| Formula | Symmetry | Method | Result |
|---|---|---|---|
| LaPdHg | P-62m | DFT-r2SCAN | volume 23.8 Å³ per atom |
| LaMg5Pd2 | Immm | DFT-r2SCAN | calculated band gap 0.00 eV |
| Mg5Te4Se | P3m1 | evGW0 from r2SCAN | least direct gap by evGW0 3.73 eV |
| TbAl3 | R-3m | DFT-r2SCAN | volume 19.4 Å³ per atom |